Calculated properties

Calculations on palladium substituting for rhodium (PdRh) (site 1 of 2) in trigonal RuRh4Pt7 (P-3m1, trigonal) (6.25% Pd doping) with DFT-r2SCAN yield a mean density of states in a window of roughly ±0.4 eV centred on EF of 1.473 states/eV per atom.
Calculations on tin substituting for phosphorus (SnP) (site 2 of 6) in monoclinic WMo3P6As2 (Cm, monoclinic) (1 of 18 replaced) with DFT-PBEsol yield a mean density of states in a window of roughly ±0.4 eV centred on EF of 0.241 states/eV per atom.
Calculations on silicon substituting for aluminum (SiAl) (site 2 of 7) in triclinic MoAl4 (P1, triclinic) (1 of 24 replaced) with DFT-PBEsol (remark: doubtful: it relaxed to a cell whose proportions differ from the given one's by over 8%) yield a mean density of states in a window of roughly ±0.4 eV centred on EF of 0.307 states/eV per atom.
Calculations on a neutral silver-on-platinum antisite (AgPt) in cubic Mo6PtAg (Pm-3, cubic) (supercell of 32 atoms) with rSCAN yield a mean density of states in a window of roughly ±0.4 eV centred on EF of 0.856 states/eV per atom.